Task: estimate the HSE06 on r2SCAN geometries result for an O atom (of a hydroxyl; neighbours Ga at 1.96 Å (which has 4 O), In at 2.23 Å (5 O), Zn at 2.25 Å (4 O); H at 0.969 Å; 0.97 Å from the defect) at interstitial H (charge -1; as a hydroxyl; nearest metals Ga at 2.4 Å, Zn at 2.6 Å, In at 2.6 Å, Ga at 3.0 Å and Ga at 3.1 Å) in amorphous InGaZnO4 of low density (4.75 g/cm³) (remark: such values missed their lab check; a learned potential made the glass; metals trap two of the electrons, and in HSE06 such forms are almost never as stable as charge +1; includes a lasting rearrangement of the glass).
Answer: quadrupole coupling C_Q of ¹⁷O -7.01 MHz and field-gradient asymmetry η 0.61